First-principles data

Calculations on MgZrAuZn (space group F-43m) with PBEsol+SOC yield a density of states within about 0.2 eV of the Fermi energy of 0.397 states/eV per atom, an average Fermi velocity of 5.662 10⁵ m/s, a Voigt–Reuss–Hill shear modulus of 44.33 GPa, a polycrystalline Young's modulus (Hill) of 117.6 GPa, an elastic constant C11 of 144.7 GPa and an elastic constant C12 of 97.35 GPa.
Calculations on TiRuAs (space group P-62m) with PET-OMat-S (machine-learned potential) yield an elastic constant C44 of 60.73 GPa, an isotropic Poisson ratio (VRH) of 0.331, a speed of sound (longitudinal, polycrystalline) of 5.868 km s⁻¹, a speed of sound (shear waves, polycrystal) of 2.950 km s⁻¹ and an elastic-constant Debye temperature T_D of 398.0 K.
Calculations on trigonal Cs2ZrCl6 (cesium zirconium chloride) (space group P-3m1, No. 164) (+1.5% uniaxial strain along [1-100], other dimensions held) with r²SCAN (remark: without LO-TO splitting) yield a highest Γ-point phonon frequency of 318 1/cm.
Calculations on tetragonal LuGeS (space group P4/nmm, No. 129) with HISS yield a theoretical bandgap of 0.00 eV.
Calculations on trigonal V2O (space group P-3m1, No. 164) (on the lattice of Ti2O) with LDA yield a density of states within about 0.2 eV of the Fermi energy of 1.190 states/eV per atom and an average Fermi velocity of 3.112 10⁵ m/s.
With PBE0, we obtain for Cu2CdSiSSe3 (space group Cm) (-0.8% uniaxial strain along [100]) a theoretical bandgap of 2.38 eV.
With LDA, we obtain for C11b Cr2Al a lowest q = 0 optical phonon frequency ν_opt (minus sign if imaginary) of 225.1 1/cm.
With SevenNet-0 (machine-learned potential), we obtain for orthorhombic Mn2FeSi3 (space group Cmmm, No. 65) a highest zone-center phonon frequency of the computed cell of 451.9 1/cm.